Formula, Space group, Method, Mean phonon frequency (Zn) [cm-1], Mean phonon frequency (Ge) [cm-1], Mean phonon frequency (As) [cm-1], Mean phonon frequency (P) [cm-1]
ZnGeAsP, Cc, r2SCAN meta-GGA, 153, 195, 185, 308